First-principles data

La2WC3 (Cmce) was studied in r2SCAN, where its La 5d electron count per atom (filled states) equals 1.8, its La 4f electron count per atom (filled states) equals 0.2, its La 4f-band center vs. VBM (occupied states) equals -1.65 eV, its W 5d electron count per atom (filled states) equals 4.6, its C 2p electron count per atom (filled states) equals 3.3 and its C 2p-band center vs. VBM (occupied states) equals -2.26 eV. Within r²SCAN+rVV10, Ag₂InSSe₂ (Cc) is found to have an Ag 4d electron count per atom (filled states) of 9.7, an occupied Ag 4d band center relative to the Fermi level of -3.55 eV, an In 5s electron count per atom (filled states) of 1.0, an occupied In 5s band center relative to the Fermi level of -6.27 eV, an In 5p electron count per atom (filled states) of 1.6 and a Se 4p electron count per atom (filled states) of 4.6. MnPS₃ (C2/m) was studied in r²SCAN+rVV10, where its Mn 3d electron count per atom (filled states) equals 5.3, its Mn 3d-band center vs. VBM (occupied states) equals -2.68 eV, its P 3p electron count per atom (filled states) equals 2.9, its S 3p electron count per atom (filled states) equals 4.6 and its S 3p-band center vs. VBM (occupied states) equals -3.16 eV. Within r2SCAN, CuMg₂Pd₄Sb (R3̄m) is found to have a Pd 4d electron count per atom (filled states) of 9.6, an occupied Pd 4d band center relative to the Fermi level of -3.18 eV, a Cu 3d electron count per atom (filled states) of 9.8, an occupied Cu 3d band center relative to the Fermi level of -2.18 eV, a Sb 5s electron count per atom (filled states) of 1.6 and an occupied Sb 5s band center relative to the Fermi level of -10.28 eV. C₁₂H₁₄BiBr₅N₂ (P2₁) was studied in r²SCAN+rVV10, where its N 2p electron count per atom (filled states) equals 2.7, its N 2p-band center vs. VBM (occupied states) equals -6.50 eV, its H 1s electron count per atom (filled states) equals 0.7, its H 1s-band center vs. VBM (occupied states) equals -6.10 eV, its Bi 6s electron count per atom (filled states) equals 2.0 and its Bi 6s-band center vs. VBM (occupied states) equals -9.46 eV. Within r2SCAN, FeHfRuSn (F4̄3m) is found to have a Sn 5s electron count per atom (filled states) of 1.2, a Sn 5s-band center vs. VBM (occupied states) of -9.15 eV, a Sn 5p electron count per atom (filled states) of 2.8 and a Sn 5p-band center vs. VBM (occupied states) of -4.39 eV. ordered Ba₀.₅Sr₀.₅PtAs (P3̄m1) was studied in r²SCAN+rVV10, where its Ba 5p electron count per atom (filled states) equals 6.0, its occupied Ba 5p band center relative to the Fermi level equals -13.23 eV, its Pt 5d electron count per atom (filled states) equals 9.2, its occupied Pt 5d band center relative to the Fermi level equals -3.00 eV, its As 4s electron count per atom (filled states) equals 1.7 and its occupied As 4s band center relative to the Fermi level equals -11.06 eV. Within r²SCAN+rVV10, Sr4AuBi2 (R-3m) is found to have an Au 5d electron count per atom (filled states) of 9.9, an occupied Au 5d band center relative to the Fermi level of -4.88 eV, a Bi 6s electron count per atom (filled states) of 1.8, an occupied Bi 6s band center relative to the Fermi level of -11.20 eV, a Bi 6p electron count per atom (filled states) of 4.8 and an occupied Bi 6p band center relative to the Fermi level of -2.55 eV.